Computed values

With RPBE at r2SCAN's lattice, we obtain for B on Si's site next to interstitial O in diamond cubic Si [Fd-3m] (charge -1, C1 but nearly Cs symmetry, local vibrational mode: the 2nd highest of 5) a harmonic wavenumber (64-site cell, one k-point) of 671 cm-1.